formula & method & remark & result \\
\hline
gas-phase reaction W(CO)5(PEt3) → W(CO)4(PEt3) + CO & CCSD(T)//PBE0-D3(BJ) & - & bond dissociation enthalpy at 298 K 179.3 kJ/mol \\
gas-phase reaction CoCp(CO)(PF3) → CoCp(CO) + PF3 & ωB97M-V//PBE0-D3(BJ) & this method missed its lab check; unsure, as CCSD(T) disagrees & bond dissociation enthalpy at 298 K 110.8 kJ/mol; Gibbs energy of reaction at 298 K and 1 bar 54 kJ/mol; Gibbs energy of reaction at 500 K and 1 bar 14 kJ/mol; Gibbs energy of reaction at 700 K and 1 bar -25 kJ/mol \\
gas-phase reaction TaF5(CO) → TaF5 + CO & CCSD(T)//PBE0-D3(BJ) & not checked against measurements & bond dissociation enthalpy at 298 K 37.3 kJ/mol \\
gas-phase reaction AlBr3(SMe2) → AlBr3 + Me2S & CCSD(T)//PBE0-D3(BJ) & - & bond dissociation enthalpy at 298 K 120.1 kJ/mol \\
gas-phase reaction YCl3(OMe2) → YCl3 + Me2O & ωB97M-V//PBE0-D3(BJ) & not checked against measurements & bond dissociation enthalpy at 298 K 137.3 kJ/mol; Gibbs energy of reaction at 298 K and 1 bar 96 kJ/mol; Gibbs energy of reaction at 500 K and 1 bar 65 kJ/mol; Gibbs energy of reaction at 700 K and 1 bar 35 kJ/mol \\
gas-phase reaction FeCp(SiH3)(CO)2 → FeCp(SiH3)(CO) + CO & CCSD(T)//PBE0-D3(BJ) & a ground state's spin is unsure; a large T1 diagnostic & bond dissociation enthalpy at 298 K 219.9 kJ/mol \\
the gas-phase reaction Ti(CF3)(NMe2)3 → Ti(CF3)(NMe2)2 + NMe2 & r2SCAN-D4//PBE0-D3(BJ) & not checked against measurements; a species has a lower, rearranged form & bond dissociation enthalpy at 298 K 351.1 kJ/mol \\
gas-phase reaction BCl2(NCO) → BCl2 + NCO & PBE0-D3(BJ) & not checked against measurements & bond dissociation enthalpy at 298 K 546.7 kJ/mol; reaction entropy at 298 K and 1 bar 163 J/(mol K) \\